First-principles data

- PtNiAl2 intermetallic [P4/mmm, no. 123]: CHGNet 0.3.0 (machine-learned potential) atomic volume 13.4 Å3/atom
- Al2SSe [P3m1, no. 156]: r2SCAN+D3(BJ) atomic volume 23.2 Å3/atom
- cobalt aluminum germanide (Co9Al2Ge) [P-3m1, no. 164]: SevenNet-l3i5 (machine-learned potential) atomic volume 11.4 Å3/atom
- platinum palladium silicide (Pt3PdSi4) [Pm, no. 6], (100) biaxial strain, ε = -1.2%: SevenNet-0 (machine-learned potential) atomic volume 15.2 Å3/atom